Calculated properties

Calculations on the pre-reaction complex of the gas-phase reaction MoO2Br2 + Si(OSiH3)3 → MoOBr2 + Si(O)(OSiH3)3 (doublet; second reactant: a molecular model of an E′ centre, which is a threefold Si with an unpaired electron; surface modeled: silica) with PW6B95-D3(BJ)//ωB97X-D3(BJ) (remark: not checked against measurements) yield an enthalpy relative to the separated reactants at 298 K of -39.8 kJ/mol.
With hybrid DFT (HSE06), we obtain for F on C's site in C [Fd-3m] (charge -1, 2 unpaired electrons) (remark: from a small supercell, whose images affect the defect strongly) a smallest eigenvalue of the on-site force-constant matrix of F of 9.8 eV/Å², an on-site force constant of F along the intermediate principal axis of 9.8 eV/Å² and a largest eigenvalue of the on-site force-constant matrix of F of 51.3 eV/Å².